Computed values

Task: estimate the r²SCAN result for the (10-10) face of O1 Ti1 in P-62m (7.1 Å film).
Answer: vacuum work function 3.7 eV
Experiment gives O1 Ti1 (phase not stated) a work function of 4.7 eV (photoemission spectroscopy).